First-principles data

crystal	space group	system	method	result
orthorhombic ordered Mg0.25Cd0.25Zn0.5S	Amm2	+1.2% biaxial strain in the (010) plane	HSE06@PBE	theoretical minimum vertical band gap 2.890 eV
Ba2NiAlF9	P21	-	PBE+U	mean atomic volume 14.5 Å³/atom